First-principles data

formula & system & theory & remark & result \\
\hline
V_O near the a-HfO$_2$/a-Al$_2$O$_3$ interface & site in the amorphous HfO$_2$ film, 3.0 Å off interface 2, CN = 2 (Hf) & HISS & one site in one model; a lower structure may be missing; the same calculation in HSE06 missed its lab check & E$_t$ − E$_v$ (+2/+1), a-HfO$_2$ 4.35 eV \\
O-deficient site (V_O) with added H close to the a-HfO$_2$/a-SiO$_2$ interface & 0.3 Å into the a-HfO$_2$ from interface 1 & HSE & one site in one model; its depth differs with its charge; this method missed its lab check & E$_t$ − E$_v$ (+1/-1), a-HfO$_2$ 3.93 eV \\